Simulation summary

| Crystal | System | Method | Remark | Ta 4f7/2 core-level shift with respect to the substrate line [eV] |
|---|---|---|---|---|
| bare θ-TaN(0001), ending in Ta | surface Ta atom (bonded to 3 N, and to O of the adsorbate; level with the adsorbate-free surface's top heavy atom) beside reacted MeOH (split into CH3O (on Ta) and H (on Ta)), areal coverage of 1.12 per square nanometer | PBEsol ΔSCF on r2SCAN+rVV10 geometries | its lab check passed, but had no case like this; the surface is metastable, as it has a lower form; other products may be lower | -0.46 |